r2SCAN run on Pt₁₄CoV (No. 123), neutral Bᵢ, 32-atom cell finished: average DOS within approximately ±0.4 eV of the Fermi level = 0.976 states/eV per atom, DOS spin polarization near EF = 4.44 %, M_tot per cell = 8.56 μ_B, largest local magnetic moment (spin contribution) = 2.334 μ_B
PBEsol run on BiPtBaO₆ (No. 149), F_O, 1 in 18 finished: average DOS within approximately ±0.4 eV of the Fermi level = 0.555 states/eV per atom
TASK run on CoPdO₂ delafossite finished: average DOS within approximately ±0.4 eV of the Fermi level = 0.192 states/eV per atom
BEEF-vdW run on IrRh5Al6 (C2/m), Zn substituting for Al (next to 2 Ir and 6 Rh), 1 in 18 finished: average DOS within approximately ±0.4 eV of the Fermi level = 0.299 states/eV per atom
v2-sregTM run on ZnCs₂F₅ (No. 123), neutral Hᵢ, 32-atom cell (remark: doubtful: the average over energy may be far from the value at the Fermi level itself, and can even change the other way) finished: average DOS within approximately ±0.4 eV of the Fermi level = 0.491 states/eV per atom
r2SCAN+rVV10 run on TaNb2VN4 (P-6m2), W substituting for V, 1 in 4 finished: average DOS within approximately ±0.4 eV of the Fermi level = 0.109 states/eV per atom
r2SCAN run on Ag3AsO4 (P-43n), Hg substituting for Ag, 1 in 12 finished: average DOS within approximately ±0.4 eV of the Fermi level = 0.065 states/eV per atom
PBEsol run on Zr₂Hf₃C₃N₂ (No. 8), B_C (site 3 of 3), 1 in 9 finished: average DOS within approximately ±0.4 eV of the Fermi level = 0.219 states/eV per atom